Sr$_{2}$La$_{2}$Cr$_{4}$O$_{11}$ (space group Cmmm, No. 65) by PBE+U -> a-axis lattice constant 7.951 Å, lattice constant b 15.60 Å, c 3.930 Å